Simulation summary

crystal, system, method, remark, Al(film)–Ti(electrode) contacts per unit interface area [per nm²], shortest contact distance between film Al and electrode Ti atoms [Å], average length of interfacial contacts between Al atoms of the film and Ti atoms of the electrode [Å]
short-circuited TiN(111)/wz-Al0.67Sc0.33N(0001)/TiN(111) heterostructure with each electrode terminated by its Ti plane, "8 cation planes thick, ordered alloy with zigzag chains of the rarer cation, rock-salt TiN strained to fit the film, single domain, with 1/3 F added for each outermost cation at its top interface, polarized toward the top interface, at the interface that the polarization points toward", r²SCAN+rVV10, not checked against measurements; the electrode is strained by up to 5.6%, 10.9, 3.25, 3.25